Computed values

B3LYP run on InAlPSb (Pmm2, No. 25) finished: calculated Eg = 1.19 eV